Calculated properties

Formula & Space group & System & Method & Remark & Result \\
\hline
scandium trialuminide (Al₃Sc) & Pm3̄m & freestanding 3.07-nm-thick (111)-oriented thin film, 13-atomic-layer slab, ordered F adsorption on the top side at 3.5 × 10¹⁴ atoms/cm², conduction along [101̄] at 300 K, site-projected within atomic spheres & DFT (r2SCAN) & - & G_ads/G_total (ballistic, adsorbed F) 0.5 %; proportion of the total ballistic conductance G_bal on the Al and Sc atoms of plane 1 from the top 8.6 %; proportion of the total ballistic conductance G_bal on the Al and Sc atoms of plane 2 from the top 8.5 %; proportion of the total ballistic conductance G_bal on the Al and Sc atoms of plane 3 from the top 7.1 %; proportion of the total ballistic conductance G_bal on the Al and Sc atoms of plane 4 from the top 7.3 %; proportion of the total ballistic conductance G_bal on the Al and Sc atoms of plane 5 from the top 8.1 % \\
PtAl & P213 & free-standing 0.73 nm thick (100) film, 6 atomic layers, both faces Al/Pt-terminated and cut 0.92 Å above the next Al/Pt layer, with 4.2 F atoms/nm² adsorbed in an ordered layer on the top face, 300 K, current along the less conductive in-plane <100> axis, by projection on atomic spheres & DFT (r2SCAN) & - & proportion of the total ballistic conductance G_bal on the Al and Pt atoms of plane 6 from the top 14.8 % \\
NbSi2 & P6222 & free-standing 1.13 nm thick (10-11) film, 29 atomic layers, both faces Si-terminated and cut 0.67 Å above the next Si layer, 300 K, current along [1-210], by projection on atomic spheres & DFT (r2SCAN) & partly reconstructed from the ideal cut & layer-resolved ballistic conductance fraction (layer 7 from the top, Nb plane) 6.7 %; layer-resolved ballistic conductance fraction (layer 8 from the top, Si plane) 0.5 %; layer-resolved ballistic conductance fraction (layer 9 from the top, Si plane) 0.6 %; layer-resolved ballistic conductance fraction (layer 10 from the top, Si plane) 0.7 %; layer-resolved ballistic conductance fraction (layer 11 from the top, Si plane) 0.6 %; layer-resolved ballistic conductance fraction (layer 12 from the top, Si plane) 0.5 % \\
titanium disilicide (TiSi₂) & Fddd & freestanding 0.62-nm-thick (010)-oriented thin film, shortest axis a, longest axis c, slab of 9 atomic planes terminated by Si on both sides, cut 0.72 Å above the next Ti plane, top face carrying an ordered O layer at 4.9 atoms nm⁻², at 300 K with current in the [100] direction, resolved by projection onto atom-centred spheres & DFT (r2SCAN) & very sensitive to the Fermi level & G_ads/G_total (ballistic, adsorbed O) 1.6 %; layer-resolved ballistic conductance fraction (layer 1 from the top, Si plane) 1.0 %; layer-resolved ballistic conductance fraction (layer 2 from the top, Ti plane) 16.8 %; layer-resolved ballistic conductance fraction (layer 3 from the top, Si plane) 1.7 %; layer-resolved ballistic conductance fraction (layer 4 from the top, Si plane) 2.9 %; layer-resolved ballistic conductance fraction (layer 5 from the top, Ti plane) 17.9 % \\
niobium arsenide (NbAs) & I4₁md & freestanding 0.69-nm-thick (100)-oriented thin film, 4-atomic-layer slab, ordered O adsorption on the top side at 2.4 × 10¹⁴ atoms/cm², conduction along [010] at 300 K, site-projected within atomic spheres & DFT (r2SCAN) & a slightly lower magnetic state may exist & G_ads/G_total (ballistic, adsorbed O) 0.7 %; proportion of the total ballistic conductance G_bal on the Nb and As atoms of plane 1 from the top 15.9 %; proportion of the total ballistic conductance G_bal on the Nb and As atoms of plane 2 from the top 18.3 %; proportion of the total ballistic conductance G_bal on the Nb and As atoms of plane 3 from the top 23.7 %; proportion of the total ballistic conductance G_bal on the Nb and As atoms of plane 4 from the top 41.3 % \\
CoSi & P213 & free-standing 0.62 nm thick (110) film, 12 atomic layers, both faces Si-terminated and cut 0.58 Å above the next Co/Si layer, with 3.7 Cl atoms/nm² adsorbed in an ordered layer on the top face, 300 K, current along [001], by projection on atomic spheres & DFT (r2SCAN) & magnetic here, unlike the bulk, perhaps spuriously; functionals differ widely on its moments; very sensitive to the Fermi level & layer-resolved ballistic conductance fraction (layer 6 from the top, Si plane) 1.0 %; layer-resolved ballistic conductance fraction (layer 7 from the top, Si plane) 1.3 %; proportion of the total ballistic conductance G_bal on the Co and Si atoms of plane 8 from the top 9.5 %; layer-resolved ballistic conductance fraction (layer 9 from the top, Co plane) 5.9 %; layer-resolved ballistic conductance fraction (layer 10 from the top, Co plane) 5.6 %; proportion of the total ballistic conductance G_bal on the Co and Si atoms of plane 11 from the top 11.3 % \\